First-principles data

Ca4AsBr5 in C2/m, No. 12 / r2SCAN+rVV10 / conduction-band effective mass: 0.54 m0
trigonal Sr$_3$CaRe$_2$N$_6$ in P-3m1 / DFT-r2SCAN / effective mass of electrons in the (001) plane: 1.5 m0 / electron mass parallel to the c-axis: 1.6 m0
Ta4NbCr in P4/mmm / DFT-r2SCAN / imaginary part of the dielectric constant due to interband transitions at 3 eV: 19 / imaginary part of the dielectric constant due to interband transitions at 5 eV: 16
orthorhombic Ti$_2$Si$_3$ in Fmmm / DFT-r2SCAN / reflectivity (450 nm): 46 % / reflectivity (550 nm): 48 % / reflectivity (633 nm): 51 % / reflectivity (650 nm): 51 %
triclinic C$_{13}$H$_{14}$BrN$_3$O$_2$ in P-1 / r2SCAN+rVV10 / single-crystal elastic constant C44: 8.8 GPa / single-crystal elastic constant C55: 6.8 GPa / single-crystal elastic constant C66: 2.7 GPa / single-crystal elastic constant C14: -0.7 GPa / single-crystal elastic constant C15: -0.6 GPa / single-crystal elastic constant C16: 1.4 GPa
monoclinic RbPbVBr$_6$ in C2 / DFT-HSE06 / calculated E$_{gap}$: 2.14 eV
monoclinic RbHgMnBr$_5$ in C2/c / r2SCAN+U+rVV10 / electron m* at 17° relative to the c axis: 0.46 m0 / b-axis electron effective mass: 0.72 m0 / m$_n$* at 17° to the bc-plane normal: 0.80 m0
TlScIn2Cl6 in R-3 / r2SCAN+rVV10 / conduction-band effective mass: 1.50 m0
monoclinic KHF in C2/m / DFT-HSE06 / calculated E$_{gap}$: 8.06 eV
tetragonal SrLa$_4$Se$_5$ in I4/mmm / r2SCAN+rVV10 / mean atomic volume: 28.4 A^3/atom
benitoite-type KMgP$_3$O$_9$ / GW (G0W0@r2SCAN) / calculated E$_{gap}$: 8.91 eV
monoclinic Hf$_4$CuGe$_4$ in C2/m / DFT-r2SCAN / bulk modulus: 144 GPa